Q: What does r2SCAN meta-GGA give for the (010) surface of Ta11W in Cmmm (20.8 Å film)?
A: The work function Φ is 4.83 eV.

Q: What does r2SCAN meta-GGA give for the (100) surface of YPdAs in Pnma (10.4 Å film)?
A: The work function Φ is 2.51 eV.

Task: estimate the HSE06 hybrid DFT result for a (001)-oriented surface of cubic Nb4SbSe8 in #216 (film thickness 5.3 Å) (remark: doubtful).
Answer: work function Φ 5.08 eV

Task: estimate the r2SCAN+SOC result for a (110)-oriented surface of tetragonal Ta2NbWC4 in #99 (film thickness 4.4 Å).
Answer: work function Φ 3.50 eV

Q: What does r2SCAN+SOC give for a (11-20)-oriented surface of rhombohedral Y5N in #166 (film thickness 3.5 Å)?
A: The work function Φ is 2.85 eV.

Task: estimate the optB88-vdW result for a (100)-oriented surface of cubic Ba3Pd4Zn4 in #217 (film thickness 7.9 Å).
Answer: work function Φ 3.93 eV

Q: What does DFT-LDA give for a (11-20)-oriented surface of trigonal PbSn2S3 in #164 (film thickness 6.1 Å)?
A: The work function Φ is 4.26 eV.

Task: estimate the rev-vdW-DF2 result for a 2D sheet of monoclinic MoVSeTe3 in #12 (4-layer).
Answer: work function Φ 5.11 eV

Q: What does HSE06 hybrid DFT give for a (11-20)-oriented surface of hexagonal ZrAgAl in #187 (film thickness 4.5 Å)?
A: The work function Φ is 4.08 eV.

Task: estimate the vdW-DF2 result for a (110)-oriented surface of orthorhombic Fe5CoPt4 in #47 (film thickness 8.6 Å).
Answer: work function Φ 5.37 eV

Q: What does DFT (PBEsol) give for the (11-20) surface of ScTaN2 in P63/mmc (4.6 Å film)?
A: The work function Φ is 3.44 eV.

Q: What does vdW-DF give for a (110)-oriented surface of tetragonal La2YNi in #99 (film thickness 7.4 Å)?
A: The work function Φ is 2.10 eV.

Q: What does HSE12 give for a (11-20)-oriented surface of rhombohedral RhPtCu2 in #160 (film thickness 6.6 Å)?
A: The work function Φ is 4.63 eV.

Q: What does HSE06 hybrid DFT give for a (100)-oriented slab of YCo2BGe (slab thickness of about 7 Å, surface indexed in the ordered cell)?
A: The work function Φ is 3.82 eV.

Task: estimate the DFT (PBEsol) result for a (100)-oriented surface of tetragonal U2Ni2Sn in #127 (film thickness 6.7 Å).
Answer: work function Φ 3.51 eV

Task: estimate the DFT (PBEsol) result for a (010)-oriented surface of monoclinic Pd7In3 in #12 (film thickness 8.2 Å).
Answer: work function Φ 4.61 eV

Task: estimate the r2SCAN+SOC result for a (110)-oriented surface of tetragonal Y5Bi4Se in #87 (film thickness 20.6 Å).
Answer: work function Φ 3.64 eV

Q: What does r2SCAN meta-GGA give for the (010) surface of NiCu5Al4 in Cm (6.1 Å film)?
A: The work function Φ is 4.65 eV.

Task: estimate the DFT (PBEsol) result for a (010)-oriented surface of monoclinic AuNi3Sn3 in #8 (film thickness 6.0 Å).
Answer: work function Φ 4.60 eV

Q: What does HSE06 hybrid DFT give for the (10-11) surface of Sc3Zr2N4 in R-3m (8.3 Å film)?
A: The work function Φ is 3.67 eV.

Q: What does rMGGAC give for a (10-10) film of Mg3Y2Au4 (about 8 Å thick (on the ordered crystal's own axes))?
A: The work function Φ is 3.19 eV.

Q: What does r2SCAN meta-GGA give for a (100)-oriented surface of tetragonal CaMnAsH in #129 (film thickness 5.7 Å) (remark: doubtful)?
A: The work function Φ is 3.18 eV.

Q: What does BEEF-vdW give for a (111)-oriented surface of cubic Nb2Ru6B in #225 (film thickness 9.1 Å)?
A: The work function Φ is 5.12 eV.

Task: estimate the r2SCAN+SOC result for the (001) surface of LuSn2 in Cmcm (10.6 Å film).
Answer: work function Φ 4.00 eV